anatase titanium dioxide (space group I41/amd), Fe(Ti) defect, charge +1, spin 3/2, about D2d symmetry, nucleus: Fe with 6 O at 1.85 to 1.86 Å, part of the defect and with the most spin
functional: PBEsol on HSE06 geometries
remark: transition-metal guests' couplings missed their lab check; a lower, rearranged state exists; the orbital term is left out, and may be large
isotropic component of the ⁵⁷Fe A tensor: -13.6 MHz
anisotropic ⁵⁷Fe hyperfine coupling constant b (A∥ = a + 2b): 0.06 MHz

β-Si3N4 (space group P63/m), Fe on Si's site, charge 0, spin 2, about Cs symmetry, nucleus: Fe with 4 N at 1.81 to 1.86 Å, part of the defect and with the most spin
functional: DD-PBE0 on HSE06 geometries
remark: transition-metal guests' couplings missed their lab check; the ground state is unsure; the orbital term is left out, and may be large
isotropic component of the ⁵⁷Fe A tensor: -14.2 MHz
anisotropic ⁵⁷Fe hyperfine coupling constant b (A∥ = a + 2b): -3.62 MHz

diamond cubic silicon (space group Fd-3m), Al(Si)-Fe(i) pair, charge +1, spin 2, about Cs symmetry, nucleus: Fe with 1 Al at 2.45 Å and 9 Si at 2.47 to 2.90 Å, part of the defect and with the most spin
functional: r2SCAN on HSE06 geometries
remark: transition-metal guests' couplings missed their lab check; the orbital term is left out, and may be large
isotropic component of the ⁵⁷Fe A tensor: -8.29 MHz
anisotropic ⁵⁷Fe hyperfine coupling constant b (A∥ = a + 2b): -1.44 MHz

rutile tin dioxide, Fe(Sn) defect, charge +1, spin 3/2, about D2h symmetry, nucleus: Fe with 6 O at 1.90 to 1.93 Å, part of the defect and with the most spin
functional: DD-PBE0 on HSE06 geometries
remark: transition-metal guests' couplings missed their lab check; the ground state is unsure; the orbital term is left out, and may be large
isotropic component of the ⁵⁷Fe A tensor: -15.1 MHz
anisotropic ⁵⁷Fe hyperfine coupling constant b (A∥ = a + 2b): 0.55 MHz